Calculated properties

At the DFT (PBE) level, a tellurium-I(10-11) slab (9.5 Å film) (remark: doubtful: the gap is so narrow that the bands may be crossed or inverted) shows a calculated E_g^dir of 0.126 eV. In experiments on bulk Te (hexagonal, P3121), the band gap is 0.33 eV.
According to HSEsol, the (111) facet of vacancy-ordered double perovskite rubidium hexachloropalladate(IV) (space group No. 225) (17.1 Å film) has a calculated E_g^dir of 2.457 eV.
According to DFT (PBE), a Si2CGe(11-20) slab (space group No. 160) (3.5 Å film) has a calculated E_g^dir of 0.910 eV.
At the DFT (PBEsol) level, an ordered Ba0.5Sr0.5F2(11-20) slab (space group No. 166) (6.5 Å film) (remark: doubtful) shows a calculated E_g^dir of 6.118 eV.